DFT results

Task: estimate the r2SCAN meta-GGA result for rhombohedral Zr2BS (space group #166).
Answer: mean atoms-in-molecules (AIM) charge on Zr 1.75 e, mean atoms-in-molecules (AIM) charge on B -2.09 e and mean atoms-in-molecules (AIM) charge on S -1.41 e

Q: What does r2SCAN meta-GGA give for cubic LaPt4Sn12 (space group #204)?
A: The mean Bader atomic volume of lanthanum is 25.7 Å³, the mean Bader atomic volume of platinum is 25.0 Å³ and the mean Bader atomic volume of tin is 24.7 Å³.

Q: What does r2SCAN meta-GGA give for rhombohedral Tl2AgNp3O12 (space group #166)?
A: The conduction-band effective mass parallel to the ab plane is 31 m0.

Task: estimate the r2SCAN meta-GGA result for cubic MnFeIrAl (space group #216).
Answer: mean Bader atomic volume of manganese 10.1 Å³, mean Bader atomic volume of iron 13.1 Å³, mean Bader atomic volume of iridium 24.1 Å³ and mean Bader atomic volume of aluminum 5.4 Å³

Q: What does r2SCAN meta-GGA give for monoclinic Pd8PtAs2 (space group #12)?
A: The Drude plasma frequency is 3.34 eV, the square root of the mean-square Fermi velocity is 3.34 ×10⁵ m/s, the bulk resistivity × electron mean free path is 15.9 ×10⁻¹⁶ Ω m², the lowest plasma frequency ω_p is 2.90 eV, the largest principal value of ω_p is 3.55 eV and the ρλ product along the best axis is 14.4 ×10⁻¹⁶ Ω m².

Task: estimate the r2SCAN meta-GGA result for rock-salt HgSe (space group Fm-3m).
Answer: imaginary part of the dielectric constant due to interband transitions at 3 eV 26 and imaginary part of the dielectric constant due to interband transitions at 5 eV 5.0

Task: estimate the r2SCAN meta-GGA result for orthorhombic Ce3YN4 (space group #65).
Answer: cerium 5d density of states at the Fermi energy per eV per cerium atom 0.30, cerium 4f density of states at the Fermi energy per eV per cerium atom 1.84, yttrium 4d density of states at the Fermi energy per eV per yttrium atom 0.25 and nitrogen 2p density of states at the Fermi energy per eV per nitrogen atom 0.034

Q: What does r2SCAN+rVV10 give for Cu2C3N3H5I2 (space group P-1)?
A: The electron m* at 9° relative to [11−1] is 6.8 m0, the m_e* at 19° from a is 20 m0 and the electron effective mass along a direction 23° from the reciprocal axis c* is 32 m0.